DFT results

[r²SCAN] Zr4MnSe8 in #12: mean Bader atomic volume of manganese = 12.3 Å3, mean Bader atomic volume of zirconium = 13.7 Å3, mean Bader atomic volume of selenium = 30.7 Å3